Computed values

Task: estimate the HSE06 result for ScBiSe3(010) (P2_1/m, no. 11) (7.9 Å film).
Answer: average nearest-neighbor distance 2.596 Å, vertical distance between the film's topmost and bottommost nuclei 7.120 Å and shortest interatomic contact 2.532 Å

Q: What does r²SCAN give for the (010) surface of Ru3Pt2Ag (Cm) (5.4 Å film)?
A: The average nearest-neighbor distance is 2.521 Å, the vertical distance between the film's topmost and bottommost nuclei is 4.477 Å and the shortest interatomic contact is 2.385 Å.